First-principles data

crystal  functional  remark  harmonic Gibbs free energy of adsorption at 10 Pa and 200 °C [eV]  harmonic Gibbs free energy of adsorption at 10 Pa and 300 °C [eV]  harmonic Gibbs free energy of adsorption at 10 Pa and 400 °C [eV]
Mo(C6H6)2/Mo(321)  optB88-vdW//rev-vdW-DF2  the same calculation in rev-vdW-DF2 missed its lab check on binding energies  -3.42  -3.16  -2.90
MoBr4 bound to the silicon-terminated (10-11) face of hexagonal-phase MoSi2  r2SCAN+rVV10//rev-vdW-DF2  the same calculation in rev-vdW-DF2 missed its lab check on binding energies; the surface itself rearranges  -1.79  -1.49  -1.20
CH3CH2OH/Ru(0001)  rev-vdW-DF2  this method missed its lab check on binding energies  0.36  0.61  0.84